Simulation summary

## gaseous AlMe(NHtBu)⁺, singlet, cation of: (tert-butylamido)(methyl)aluminium
ωB97X-D3(BJ) results
E_ZPE: 4.759 eV

## gaseous BiPh2, name: diphenylbismuth
ωB97X-D3(BJ) results
E_ZPE: 4.954 eV

## gaseous BEtCl⁻, singlet, anion of: chloro(ethyl)boron
ωB97X-D3(BJ) results
E_ZPE: 1.818 eV

## gaseous HfFCl3⁻, doublet, anion of: trichlorofluorohafnium
ωB97X-D3(BJ) results
E_ZPE: 0.125 eV
lowest vibrational frequency in the harmonic approximation: 60 cm⁻¹
max. harmonic vib. freq.: 569 cm⁻¹

## gaseous Al(allyl)Me2⁺, doublet, cation of: (allyl)dimethylaluminium
ωB97X-D3(BJ) results
E_ZPE: 3.832 eV

## gaseous TiCl(OMe)3⁻, doublet, anion of: chlorotrimethoxotitanium
ωB97X-D3(BJ) results
E_ZPE: 3.375 eV

## gaseous CoBr(CO)⁺, quartet, cation of: bromo(carbonyl)cobalt
ωB97X-D3(BJ) results
E_ZPE: 0.228 eV
lowest vibrational frequency in the harmonic approximation: 19 cm⁻¹
max. harmonic vib. freq.: 2363 cm⁻¹

## gaseous GeH3(NHMe)⁺, doublet, cation of: (methylamino)germane
ωB97X-D3(BJ) results
E_ZPE: 2.082 eV

## gaseous ZrCp(NH2)3⁺, doublet, cation of: triamido(cyclopentadienyl)zirconium
ωB97X-D3(BJ) results
E_ZPE: 4.326 eV

## gaseous VO(NH2)3⁻, doublet, anion of: triamidooxovanadium
ωB97X-D3(BJ) results
E_ZPE: 2.087 eV

## gaseous SiO2, name: silicon dioxide
ωB97X-D3(BJ) results
E_ZPE: 0.194 eV

## gaseous AlMe3(OH2), name: aquatrimethylaluminium
ωB97X-D3(BJ) results
E_ZPE: 3.571 eV